Simulation summary

| compound | symmetry | functional | computed bandgap [eV] | experiment |
|---|---|---|---|---|
| SrLa2Ta2O3N4 | Cmc21 | HSE06 | 1.84 | - |
| MgAl$_2$GeSe$_2$ | I-4m2, #119 | r²SCAN+rVV10 | 1.15 | - |
| SnBi$_3$Sb$_6$ | P1, #1 | r²SCAN+rVV10 | 0.00 | - |
| Ba$_4$CaTiNb$_2$O$_{12}$ | Fd-3m, #227 | r²SCAN | 2.88 | - |
| K$_3$Na$_3$MgMn$_{12}$Ga$_4$As$_{12}$Te$_4$ | P-3m1, #164 | r²SCAN | 0.00 | - |
| BaCuScTeSe$_2$ | Cmcm, #63 | r²SCAN+rVV10 | 0.58 | - |
| BaLaScZrO$_6$ | P2$_1$, #4 | HSE06 | 5.48 | - |
| AlF3 | Fd-3m | DD-r²SCANH | 15.54 | AlF3 (R-3c): band gap 11.0 eV (approximate value) |